Computed values

We ran harmonic transition-state theory on optB88-vdW//rev-vdW-DF2 on Al(CH3)2Cl* dissociation to Al(CH3)2* + Cl* over Cu-precovered (21.9 nm⁻²), Al-terminated θ-CuAl2(001) (1.46 nm² cell) (remark: the same calculation in rev-vdW-DF2 missed its lab check on clean surfaces' barriers; the surface itself rearranges; the layer rearranges into a lower form than its reference; an adsorbed state may be short-lived; it may split as it lands; the layer has a lower arrangement that the search missed; the barrier may be too high, as the path starts above the reactants' lowest state; counts from the reactant's rearranged layer; the top may be too high, as its layer is in a higher form than the reactant's; the layer is metastable) and found that its lg(k_fwd/s⁻¹) at 200 °C is 2.6, its lg(k_fwd/s⁻¹) at 300 °C is 4.4 and its lg(k_fwd/s⁻¹) at 400 °C is 5.7. When Cu(111) with adsorbed CH3CHNCH3 is calculated with detailed balance with unit sticking on rev-vdW-DF2 (remark: this method missed its lab check on binding energies), the log10 of the desorption rate constant in s⁻¹ at 200 °C is 9.4, the log10 of the desorption rate constant in s⁻¹ at 300 °C is 10.5 and the log10 of the desorption rate constant in s⁻¹ at 400 °C is 11.3. We ran HSE06 ΔSCF on r2SCAN geometries on the H interstitial adjacent to a substitutional Zn impurity at the Sn site in rutile stannic oxide (charge -1, atom: Zn with 6 O at 1.97 to 2.35 Å, part of the defect) (remark: such values missed their lab check, which had only other elements) and found that its Zn 2p XPS chemical shift vs. Zn on the Sn site (q = -2) is 0.73 eV. We ran RPBE on an N dangling bond (backed by three Ga) near the interface of Si3N4 on GaN(1-100) (1.0 Å into the GaN from interface 2, total charge 0, reaction: N• + H2 → N-H + H) (remark: one path at one site in one model; the start was held apart, and is no minimum; a doubtful saddle; no saddle lies above both ends; more than one step, with one saddle converged; not checked against measurements) and found that its forward reaction barrier is 0.00 eV. When Se on a lattice site adjacent to S on a lattice site in diamond cubic silicon (space group Fd-3m) (charge +2, atom: Se with 3 Si at 2.40 to 2.41 Å, part of the defect) is calculated with PBEsol ΔSCF on r2SCAN geometries (remark: such values missed their lab check, which had only other elements; one k-point can split like atoms by about 0.3 eV; less sure, as charge may have moved towards the hole), the Se 3d XPS chemical shift vs. Se on the Si site (q = 0) is 0.48 eV. When Ir1 Sn2 (space group Fm-3m) (r2SCAN structure) is calculated with r2SCAN + SOC, the specific Sharvin conductance, (001) plane is 0.554 ×10¹⁵ S/m², the specific Sharvin conductance, (110) plane is 0.584 ×10¹⁵ S/m² and the specific Sharvin conductance, (111) plane is 0.609 ×10¹⁵ S/m². When aluminum-doped HfO2 in the polar Pca2_1 phase, Al on 6.25% of cation sites with compensating V_O on 1.56% of O sites ((001) film at -3% biaxial strain, one quasi-random Hf30Al2O63 cell) is calculated with DFT (PBEsol) (remark: not checked against measurements), the a-axis lattice constant is 5.062 Å, the cell length b is 4.848 Å and the c is 5.130 Å. We ran r2SCAN ΔSCF on a Ga atom (with a share of the trapped electrons; neighbours O at 1.94, 2.00, 2.01 and 2.25 Å; nearest metal Ga at 3.10 Å; 1.8 Å from the defect) at an O vacancy (charge 0; the missing O was bonded to 1 In, 1 Ga and 1 Zn; nearest metals Ga at 1.8 Å, In at 2.1 Å, Zn at 2.4 Å, Ga at 2.8 Å and Ga at 3.2 Å) in amorphous form of InGaZnO4 (remark: not checked against measurements; a learned potential made the glass; it may ionize in a larger cell) and found that its Ga 2p chemical shift in binding energy, referenced to the average of all Ga sites in the defect-free film is -0.45 eV. We ran RPBE//rev-vdW-DF2 on the reaction Rh(CO)* → Rh* + CO* on Rh(111) (remark: this method puts whole depositions too far uphill) and found that its reaction energy with each species adsorbed separately is 0.25 eV. We ran scalar-relativistic PBE0 on an isolated Cl⁰–Au⁰ atom pair (lowest electronic state found, classical scattering by the repulsive part of the potential, by centre-of-mass energy) (remark: not checked against measurements) and found that its momentum-transport cross section for collisions at 100 eV is 4.16 Å², its momentum-transport cross section for collisions at 300 eV is 2.64 Å², its momentum-transport cross section for collisions at 1000 eV is 1.46 Å² and its momentum-transport cross section for collisions at 3000 eV is 0.747 Å². We ran transition-state theory on PBE0-D3(BJ) on the gas-phase reaction CoCl2 + SiH4 → CoHCl + SiH3Cl (remark: not checked against measurements; the saddle lies below the separated products; oxidative addition wasn't searched) and found that its log10 of the pseudo-first-order rate constant in s⁻¹ at 100 Pa of co-reactant and 200 °C is -3.0, its log10 of the pseudo-first-order rate constant in s⁻¹ at 100 Pa of co-reactant and 300 °C is -1.8 and its log10 of the pseudo-first-order rate constant in s⁻¹ at 100 Pa of co-reactant and 400 °C is -0.9. We ran DFT (PBEsol) on wurtzite AlN with Zn on 16.7% of the cation sites and Si on 16.7% of the cation sites (stress-free, one quasi-random Al32Zn8Si8N48 cell) and found that its ε_⊥^S (static, E ⊥ c) is 9.08 and its low-frequency dielectric constant for E ∥ c, clamped cell is 10.36. We ran r2SCAN+rVV10 on isolated Nb atom on substrate-free 1H-MoSe2 single layer with two side-by-side through-thickness Se divacancies (at the transition state for passing through) and found that its absolute out-of-plane displacement from the sheet mid-plane is 0.83 Å, its Bader effective charge of Nb, positive for electron loss is 1.01 e, its Nb magnetic moment (Hirshfeld) is 0.01 μB, its net spin magnetization is 1 μB, its closest Nb–Mo distance is 2.44 Å and its closest Nb–Se distance is 2.62 Å. We ran optB86b-vdW on 1L H-WSTe (Te-W-S, Te side down) on 1L WSe2 in the AbA CaC configuration (sites lettered from the bottom, anions in capitals, strained to a common lattice) (remark: not checked against measurements) and found that its Δφ (electrostatic potential in vacuum, above minus below) is -1270.9 mV, its interlayer shear frequency ω_S in the rigid-layer model is 15.1 1/cm and its LB mode frequency (rigid-layer approximation) is 24.7 1/cm. When the reaction RuH(PF3)4* → Ru(PF3)4* + H* on Ru/Si-terminated CsCl-type RuSi(110) is calculated with RPBE//rev-vdW-DF2 (remark: this method puts whole depositions too far uphill), the reaction energy with each species adsorbed separately is -0.10 eV. We ran HSE06 on r2SCAN geometries on a Ga atom (neighbours O at 1.84, 1.85, 1.88 and 1.90 Å; nearest metal Ga at 3.19 Å; 4.5 Å from the defect) at an O vacancy (charge +1; the missing O was bonded to 2 Ga and 1 Zn; nearest metals Ga at 1.5 Å, Zn at 2.3 Å, Ga at 2.4 Å, Ga at 3.0 Å and Ga at 3.1 Å) in amorphous gallium zinc oxide with an atomic Ga:Zn ratio of 2:1 (remark: a learned potential made the glass; this form is never the stable one in HSE06) and found that its site-projected s spin magnetisation (PAW sphere) is 0.003 electrons, its p component of the local spin magnetization in the PAW sphere is 0.004 electrons and its atomic d spin population ρ_d within the PAW radius is 0.001 electrons.